- trigonal Fe1 O6 Sb2 (P-31c, No. 163): PBEsol net moment 0.46 μB/atom
- rhombohedral B1 Ir1 O3 (R-3c, No. 167): TM energy of formation -1.44 eV/atom
- cubic Be1 Pb3 S4 (P-43m, No. 215), fixed BeCd3S4 cell: LDA density of states within about 0.2 eV of the Fermi level 0.428 states/eV per atom
- tetragonal Ag1 Ni2 S4 V1 (P-42m, No. 111), -1% biaxial strain parallel to (001): PBEsol+DMFT largest lasting moment of a d shell in the paramagnet 0.409 μB, largest instantaneous moment of a d shell 1.769 μB, mass enhancement of the quasiparticles 1.791
- trigonal Cd1 Hg1 S1 Te1 (P3m1, No. 156), under biaxial strain of +1.5% in the (11-20) plane, other dimensions fixed: PBEsol computed band gap 0.00 eV
- monoclinic Hf1 S4 Se2 Sn2 (C2/m, No. 12): HSEsol computed smallest direct gap 1.441 eV
- trigonal Al5 Ni1 (P-3m1, No. 164): WC volume 14.9 Å³/atom
- triclinic C16H12N8Se2 (P-1, No. 2), under an applied pressure of 4.5 GPa: r2SCAN+D3(BJ) (remark: doubtful) mean electron mass 3.25 m_e
- Ga6AlPSb6 (Imm2), -3% biaxial strain in the (001) plane: r²SCAN volume 26.5 Å³/atom
- triclinic As2 Fe3 O8 (P-1, No. 2): PBEsol volume 12.3 Å³/atom
- Cr2Ta2C3 (C2/m): EV93 density of states within about 0.2 eV of the Fermi level 0.478 states/eV per atom
- hexagonal Cr1 Ir3 (P63/mmc, No. 194), +2.25% strain along [0001], no Poisson relaxation: PBEsol density of states within about 0.2 eV of the Fermi level 0.799 states/eV per atom, spin polarisation near the Fermi level 32.88 %, largest spin moment on one atom 0.902 μB, magnetocrystalline anisotropy (positive for an easy axis) -0.106 meV/atom, magnetocrystalline anisotropy per volume (positive for an easy axis) -1.240 MJ/m³, orbital moment of the most magnetic element 0.061 μB
- monoclinic Ba1 Bi1 Cu1 S3 (P21/m, No. 11), uniaxial [010] strain of -0.75%: r²SCAN lattice constant a 8.745 Å, lattice constant b 4.026 Å, lattice constant c 8.883 Å, density 5.551 g/cm³, mean distance to the nearest neighbour 2.647 Å, shortest distance from S to its first shell of neighbours 2.368 Å
- tetragonal CO2 (carbon dioxide) (P42/mnm, No. 136), under an applied pressure of 1 GPa: LDA (remark: doubtful) hole mass (harmonic mean over directions) 2.563 m_e
- Li2TaBiO6 (R3): revTPSS (remark: doubtful: it includes the strain energy of another functional's geometry) energy of formation -1.93 eV/atom
- monoclinic Au2 Cd1 Se3 Si1 Te1 (Cm, No. 8), under an applied pressure of 0.5 GPa: r2SCAN0 computed band gap 1.47 eV
- monoclinic Cd8 S6 Se1 Te1 (Pm, No. 6): SevenNet-0 (machine-learned potential) (remark: without LO-TO splitting) top optical phonon 255 cm-1
- triclinic Ag1 Au3 O4 (P1, No. 1): r²SCAN computed band gap 0.00 eV
- cubic Rh1 Ru7 (Fm-3m, No. 225), fixed RhCo7 cell: PBEsol (remark: doubtful) density of states within about 0.2 eV of the Fermi level 0.728 states/eV per atom
- CaBi2O6 (P-31m), -1% biaxial strain in the (10-10) plane: r²SCAN volume 14.6 Å³/atom
- triclinic C4H20B4Cl2N2O6 (P-1, No. 2), +2.4% strain along [010], no Poisson relaxation: GW (G0W0 from r2SCAN) computed smallest direct gap 7.279 eV
- monoclinic Co2 Ge4 Ir1 Ni1 (Pm, No. 6): PBEsol density of states within about 0.2 eV of the Fermi level 0.475 states/eV per atom
- orthorhombic Ca1 Ga1 La1 Si1 (Amm2, No. 38): vdW-DF3-opt1 volume 25.2 Å³/atom
- rhombohedral B6 La1 Pt12 (R-3m, No. 166): LDA (remark: doubtful: it includes the strain energy of another functional's geometry) energy of formation -0.32 eV/atom
- trigonal Mo1 N6 W5 (P3m1, No. 156), +1% biaxial strain parallel to (0001): PBEsol+DMFT largest lasting moment of a d shell in the paramagnet 0.152 μB, largest instantaneous moment of a d shell 1.756 μB, mass enhancement of the quasiparticles 1.020
- LuCuO3 (Pbcm): PBEsol onset of strong absorption (10 per μm) 1.277 eV, reflectance at 589 nm 33.62 %, refractive index at 589 nm 2.292, extinction coefficient at 589 nm 1.724, refractive index at 193 nm 2.132, extinction coefficient at 193 nm 0.685
- triclinic C6 F8 O4 (P-1, No. 2), under an applied pressure of 4.5 GPa: TPSSh computed band gap 3.93 eV
- monoclinic Co2 Fe3 Mn2 Pt1 (C2/m, No. 12): vdW-DF2 (remark: doubtful: it includes the strain energy of another functional's geometry) energy of formation 0.07 eV/atom
- tetragonal Fe5 Pb1 (P4/mmm, No. 123): PBEsol net moment 2.05 μB/atom
- trigonal CuZrF6 (copper(II) hexafluorozirconate) (P-3, No. 147): PBEsol+DMFT largest lasting moment of a d shell in the paramagnet 0.961 μB, largest instantaneous moment of a d shell 0.981 μB
- Ca2PbCl6 (P-31m), P-31m order with 33% unlike pairs: r²SCAN (remark: doubtful: it includes the strain energy of another functional's geometry) energy of formation -2.24 eV/atom
- TiGa7 (Fm-3m), -1% biaxial strain in the (001) plane: PBEsol+SOC density of states within about 0.2 eV of the Fermi level 0.523 states/eV per atom, energy relative to the unstrained cell 1.050 meV/atom, mean in-plane stress, positive in tension -0.903 GPa